* Sr2LaRhO6 (P21/c): DFT-HSE06 calculated direct band gap 1.30 eV
* NiPd5 (P4/mmm): DFT-r2SCAN net spin moment 0.4 Bohr magnetons per atom
* LaCoPN (P4/nmm): DFT-r2SCAN formation energy -1.3 eV/atom
* Y3IrC4 (C2/m): DFT-r2SCAN plasma energy 2.90 eV, rms electron group velocity at E_F 4.57 ×10⁵ m/s, product of resistivity and mean free path 28.2 ×10⁻¹⁶ Ω m², minimum plasma frequency 1.97 eV, largest principal value of ω_p 3.78 eV, ρ × λ (best axis) 17.9 ×10⁻¹⁶ Ω m²
* La4As3Se (P2/c): r2SCAN+rVV10 N(E_F) 0.27 per eV per atom
* Li4PaSe4 (C2/m): DFT-r2SCAN mean atoms-in-molecules (AIM) charge on Li 0.89 e, mean atoms-in-molecules (AIM) charge on Pa 2.11 e, mean atoms-in-molecules (AIM) charge on Se -1.42 e
* Sr3ZnRu2O9 (P-3m1): DFT-r2SCAN stiffness coefficient c11 268 GPa, stiffness coefficient c12 110 GPa, stiffness coefficient c13 107 GPa, stiffness coefficient c33 271 GPa, stiffness coefficient c44 73.5 GPa, stiffness coefficient c14 4.5 GPa
* TlInAs2O7 (P-1): r2SCAN + SOC r2SCAN-calculated gap including spin-orbit effects 3.86 eV